Calculated properties

Crystal, Space group, System, lab value, Theory, Remark, Result
AlGdH₆, "R3̄m, No. 166", same cell size and shape as PrAlH₆, -, HSE06+BSE, doubtful, binding energy Eb of the lowest-energy direct exciton 0.382 eV; lowest bright exciton energy 3.218 eV; RI at 589 nm (incl. excitons) 2.756
xenon, "Im3̄m, No. 229", [001]–[110] shear strain: +1.2%, "unstrained Xe (solid, Fm-3m): exciton binding energy 1 eV (Frenkel exciton, gap minus lowest exciton energy), refractive index 1.443 (at 546.1 nm, solid at the triple point)", HSE06+BSE, -, binding energy Eb of the lowest-energy direct exciton 1.599 eV; lowest bright exciton energy 5.767 eV; RI at 589 nm (incl. excitons) 1.596
C₅H₃Br₂N, "Fmm2, No. 42", -, -, G0W0+BSE, -, binding energy Eb of the lowest-energy direct exciton 1.512 eV; lowest bright exciton energy 4.856 eV; RI at 589 nm (incl. excitons) 1.849
NaLiCa2Br6, R3, on the lattice of NaLiCa2Cl6, -, HSE06+BSE, -, binding energy Eb of the lowest-energy direct exciton 0.741 eV; RI at 589 nm (incl. excitons) 2.004
GeLi₈O₈Sn, "Amm2, No. 38", [010]–[001] shear strain: +3%, -, G0W0+BSE, -, binding energy Eb of the lowest-energy direct exciton 1.050 eV; lowest bright exciton energy 5.040 eV; absorption edge at α = 10 μm⁻¹ 4.914 eV; R(589 nm) 7.849 %; RI at 589 nm 1.778
phenanthrene (C₁₄H₁₀), -, -, -, HSE06+BSE, -, binding energy Eb of the lowest-energy direct exciton 1.215 eV
CaTa2O6, P4/mmm, -, -, HSE06+BSE, -, binding energy Eb of the lowest-energy direct exciton 0.443 eV; lowest bright exciton energy 3.771 eV; RI at 589 nm (incl. excitons) 2.272
pentaerythritol (C₅H₁₂O₄), -, -, -, HSE06+BSE, -, binding energy Eb of the lowest-energy direct exciton 1.531 eV; lowest bright exciton energy 5.451 eV; RI at 589 nm (incl. excitons) 1.643
tetrafluorogermane, "C2/c, No. 15", -, -, HSE06+BSE, -, binding energy Eb of the lowest-energy direct exciton 3.938 eV; lowest bright exciton energy 5.085 eV; RI at 589 nm (incl. excitons) 1.430
C₂H₁₂F₆N₆Ti, "C2/m, No. 12", "+2.4% equibiaxial strain in (001), other strain components zero", -, G0W0+BSE, "doubtful: the cells may be in different spin or electronic states, so their differences needn't come from the stated change", binding energy Eb of the lowest-energy direct exciton 1.873 eV
Y2Si2O7, Fd-3m, -, "Y2Si2O7 (phase not stated): refractive index 1.738 (at 589 nm, middle principal value)", HSE06+BSE, -, binding energy Eb of the lowest-energy direct exciton 0.810 eV; RI at 589 nm (incl. excitons) 1.991
C8H9NOS, P-1, at 4.5 GPa, -, G0W0+BSE, -, binding energy Eb of the lowest-energy direct exciton 1.440 eV; RI at 589 nm (incl. excitons) 1.965
C₇H₉N, "Fdd2, No. 43", -, -, HSE06+BSE, -, binding energy Eb of the lowest-energy direct exciton 2.748 eV; lowest bright exciton energy 3.810 eV; RI at 589 nm (incl. excitons) 1.756
C₈H₂₆Al₂N₄, "P1̄, No. 2", under 3 GPa pressure, -, G0W0+BSE, -, binding energy Eb of the lowest-energy direct exciton 0.895 eV; lowest bright exciton energy 5.415 eV; RI at 589 nm (incl. excitons) 1.745
O₆SbSrTa, "P312, No. 149", -, -, HSE06+BSE, -, binding energy Eb of the lowest-energy direct exciton 0.895 eV; RI at 589 nm (incl. excitons) 1.990
F₅H₂NTe, "P2₁, No. 4", under 1.5 GPa pressure, -, G0W0+BSE, -, binding energy Eb of the lowest-energy direct exciton 2.470 eV; lowest bright exciton energy 4.530 eV; RI at 589 nm (incl. excitons) 1.513
C₄H₄O₂, "P2₁, No. 4", under 0.5 GPa pressure, -, HSE06+BSE, -, binding energy Eb of the lowest-energy direct exciton 2.676 eV; lowest bright exciton energy 3.745 eV
LaMnO₆Sb, "P312, No. 149", under biaxial strain of -1% in the (0001) plane, -, HSE06+BSE, doubtful, binding energy Eb of the lowest-energy direct exciton 1.809 eV
C₁₂H₁₀Cl₂HgN₂O₄, "P1̄, No. 2", under 0.5 GPa pressure, -, HSE06+BSE, -, binding energy Eb of the lowest-energy direct exciton 1.139 eV
Al₂NaO₆Ta, "R3̄, No. 148", -, -, HSE06+BSE, -, binding energy Eb of the lowest-energy direct exciton 1.461 eV; lowest bright exciton energy 4.925 eV; RI at 589 nm (incl. excitons) 2.028
C₂H₆N₁₀O₂, "P1̄, No. 2", under biaxial strain of +1% in the (001) plane, -, HSE06+BSE, -, binding energy Eb of the lowest-energy direct exciton 1.745 eV; lowest bright exciton energy 3.380 eV; RI at 589 nm (incl. excitons) 1.889
sodium lanthanum titanate, "R3, No. 146", -, -, HSE06+BSE, doubtful, binding energy Eb of the lowest-energy direct exciton 0.521 eV; RI at 589 nm (incl. excitons) 2.482
LaCmBr₃Cl₃, "P6̄, No. 174", -, -, HSE06+BSE, doubtful, binding energy Eb of the lowest-energy direct exciton 0.966 eV; lowest bright exciton energy 4.250 eV; RI at 589 nm (incl. excitons) 2.059
thortveitite-type Mg2As2O7, C2/m, "+2% uniaxial strain along [010], other dimensions held", -, HSE06+BSE, -, binding energy Eb of the lowest-energy direct exciton 0.764 eV; lowest bright exciton energy 4.503 eV; absorption edge at α = 10 μm⁻¹ 4.381 eV; R(589 nm) 8.672 %; RI at 589 nm 1.835